Within DFT (r2SCAN), thorium hexaboride (No. 221) is found to have a lattice constant a of 4.108 Å, a density of 7.110 g/cm³, a mean distance to the nearest neighbour of 1.823 Å and a shortest distance between two atoms of 1.624 Å. When ThB6 (Pm-3m) is measured, a = 4.113 Å (cubic) and the density is 7.1 g/cm³ (given as specific gravity).
The (110) surface of ordered In0.5Al0.5N (No. 122) (slab thickness = 8.4 Å) was studied in DFT-PBE, where its mean distance to the nearest neighbour equals 1.929 Å, its distance between the film's outermost nuclei equals 7.083 Å and its shortest distance between two atoms equals 1.806 Å.
Within DFT-PBE, the neutral H interstitial (H_i) in rocksalt lithium chloride (No. 225) (32-atom simulation cell, Li-rich chemical potentials) (remark: doubtful: it includes the strain energy of another functional's geometry) is found to have a defect formation energy of 2.86 eV.
A neutral missing Sb atom (V_Sb) (site 3 of 4) in ordered Sb2Te2.5Se0.5 (No. 1) (30-atom simulation cell, with respect to the elemental phases) was studied in PBE+D3(BJ), where its defect formation energy equals 1.59 eV.
The (100) surface of SrCu2Ge2 (No. 139) (slab thickness = 4.2 Å) was studied in optB88-vdW (remark: doubtful: it includes the strain energy of another functional's geometry), where its surface energy equals 1.01 J/m².
Within MACE-MPA-0+D3(BJ) (machine-learned potential), ZrPbGeSiO8 (No. 82) is found to have a volume of 10.8 Å³ per atom.
HgMg3S2Se2 (No. 156) was studied in MACE-MPA-0 (machine-learned potential), where its volume equals 26.2 Å³ per atom.
Within PBE0@PBE, the (010) surface of SnSi2Ge3 (No. 44) (H-passivated thin film, t = 18.2 Å) is found to have a calculated band gap of 1.74 eV.
Within BLYP, the (100) surface of BaCoFeAs2 (I-4m2) (7.7 Å film) (remark: doubtful: it includes the strain energy of another functional's geometry) is found to have a surface energy of 0.89 J/m².
The (110) surface of B2 WMo (Pm-3m) (9.0 Å film) was studied in EAM (force field), where its surface energy equals 2.39 J/m².
A sheet of TaIrTe4 (Pmn21) (2 layers) was studied in PBE+D3(BJ), where its calculated band gap equals 0.00 eV.
Within DFT-PBEsol, a neutral S vacancy in CaSO4 (P6222) (36-atom cell) is found to have a calculated widest gap near the Fermi level of 2.714 eV and a calculated gap between filled and empty levels of 0.635 eV.